First-principles data

(0001) Cu3Sn surface (P63/mmc, hexagonal), thickness t = 8.5 Å by LDA (remark: doubtful: it includes the strain energy of another functional's geometry) -> E_surf 1.27 J/m^2